Calculated properties

Calculations on Mg6Ti8N7 [#162] with DFT (r2SCAN) yield an energy of formation of -1.23 eV per atom.

Calculations on copper(II) gallate (CuGa2O4) [#141] with r2SCAN+U yield a density of 6.20 g/cm³ and an energy above competing phases of 51 meV/atom. Measurements on CuGa2O4 (spinel, Fd-3m) find a density of 6.17 g/cm³ (X-ray density).

With DFT (r2SCAN), we obtain for tricobalt tetraselenide (Co3Se4) [#162] a net moment of 0.14 μB per atom.

With DFT (r2SCAN), we obtain for TbTiVN4 [#62] a density of 5.80 g/cm³ and an energy above competing phases of 13 meV/atom.

With DFT (r2SCAN), we obtain for AgAlTi2O6 [#6] an energy of formation of -2.82 eV per atom.

Calculations on AgGaSiO5 [#7] with DFT (r2SCAN) (remark: the magnetic order is undecided) yield a net moment of 0.12 μB per atom.

Calculations on a (120)-oriented surface of Ta2ReSi [#86] with DFT (r2SCAN) yield a work function of 4.28 eV.

Calculations on AgCuPdO2 [#3] with DFT (r2SCAN) yield an energy of formation of -0.42 eV per atom.

Calculations on a (10-11)-oriented surface of Tl4In2Se5 [#157] with r2SCAN+rVV10 yield a surface energy of 0.37 J/m².

Calculations on Cr2Ti3SiO10 [#5] with r2SCAN+U yield a bulk modulus of 150 GPa.

Calculations on NbWCo2 [#2] with DFT (r2SCAN) (remark: the magnetic order is undecided) yield a largest atomic moment of 1.98 μB, a magnetisation of 0.75 T, a size of the spin polarisation at Fermi level of 21 % and a lead of parallel spins over the best other order of 0.0 meV per magnetic atom.

Calculations on MgSc3GeN5 [Pm] with DFT (r2SCAN) yield an energy of formation of -1.54 eV per atom.

With r2SCAN+rVV10, we obtain for YCuGe [#194] a shear modulus of 62 GPa and a Young's modulus of 154 GPa.

With r2SCAN+U+rVV10, we obtain for Fe3O(HPO4)2(OH)3 [#8] (remark: the magnetic order is undecided) a largest atomic moment of 3.93 μB, a magnetisation of 0.23 T and a lead of parallel spins over the best other order of -116 meV per magnetic atom.

With DFT (r2SCAN), we obtain for La2TiAu4O2 [Cmce] a density of 10.49 g/cm³, an energy above competing phases of 149 meV/atom, a cohesive energy of 5.18 eV/atom and a states at Fermi level of 0.16 per eV per atom.

Calculations on a (001)-oriented surface of Fe4Pt2CuGa [#139] with DFT (r2SCAN) yield a surface energy of 2.13 J/m².